With PBEsol, with HSE06's band energies, we obtain for Mg2ZnO3 (space group P-3m1, #164) an electron mobility weighted by the density-of-states effective mass to the power 3/2 of 37 cm² V⁻¹ s⁻¹ and an electron mobility along the c axis of a tetragonal, trigonal or hexagonal crystal of 210 cm² V⁻¹ s⁻¹.

Calculations on WS2 (space group P63/mmc) with PBEsol, with HSE06's band energies yield an electron mobility weighted by the density-of-states effective mass to the power 3/2 of 670 cm² V⁻¹ s⁻¹, a weighted hole mobility μ(m*_DOS/me)^(3/2) of 480 cm² V⁻¹ s⁻¹, a basal-plane hole mobility (tetragonal, trigonal or hexagonal crystal) of 1500 cm² V⁻¹ s⁻¹, an electron mobility along the c axis of a tetragonal, trigonal or hexagonal crystal of 390 cm² V⁻¹ s⁻¹ and an ambipolar electron-hole mobility of 554 cm² V⁻¹ s⁻¹.

With PBEsol, with HSE06's band energies, we obtain for Zn2SeS (space group P-4m2, #115) an electron mobility weighted by the density-of-states effective mass to the power 3/2 of 36 cm² V⁻¹ s⁻¹, a weighted hole mobility μ(m*_DOS/me)^(3/2) of 34 cm² V⁻¹ s⁻¹, a basal-plane hole mobility (tetragonal, trigonal or hexagonal crystal) of 68 cm² V⁻¹ s⁻¹, an electron mobility along the c axis of a tetragonal, trigonal or hexagonal crystal of 520 cm² V⁻¹ s⁻¹ and an ambipolar electron-hole mobility of 111 cm² V⁻¹ s⁻¹.

With PBEsol, with HSE06's band energies, we obtain for KMgP (space group P4/nmm) an electron mobility weighted by the density-of-states effective mass to the power 3/2 of 22 cm² V⁻¹ s⁻¹, a weighted hole mobility μ(m*_DOS/me)^(3/2) of 36 cm² V⁻¹ s⁻¹, a basal-plane hole mobility (tetragonal, trigonal or hexagonal crystal) of 17 cm² V⁻¹ s⁻¹, an electron mobility along the c axis of a tetragonal, trigonal or hexagonal crystal of 170 cm² V⁻¹ s⁻¹ and an ambipolar electron-hole mobility of 22.7 cm² V⁻¹ s⁻¹.